Simulation summary

r²SCAN, with a core hole predicts that LiZrIr2 [P63/mmc] (element: Zr) has a mean Zr 3d5/2 binding energy with a core hole of 178.91 eV and a range of the Zr 3d5/2 binding energies over the sites of 0.00 eV.